DFT results

orthorhombic iridium tetrafluoride (IrF4) [Fdd2]
functional: r2SCAN
site-projected magnetic moment of Ir: 0.45 μB

trigonal Pd2Ba5O9 [P321]
functional: r2SCAN
barium 5p occupation number per atom: 5.8
occupied Ba 5p band center relative to the valence band maximum: -11.22 eV
palladium 4d occupation number per atom: 8.0
occupied Pd 4d band center relative to the valence band maximum: -3.81 eV
oxygen 2p occupation number per atom: 5.2
occupied O 2p band center relative to the valence band maximum: -2.12 eV